Simulation summary

Within HSE06, Cu2BeBr3Cl (space group Cm) (remark: doubtful: it includes the strain energy of another functional's geometry) is found to have a mixing energy relative to BeCu2Cl4 and BeCu2Br4 in the I-42m structure of 2.241 meV per atom.
Within HSE06, Cu2BeBr2Cl2 (space group Fmm2) (remark: doubtful: it includes the strain energy of another functional's geometry) is found to have a mixing energy relative to BeCu2Cl4 and BeCu2Br4 in the I-42m structure of 2.201 meV per atom.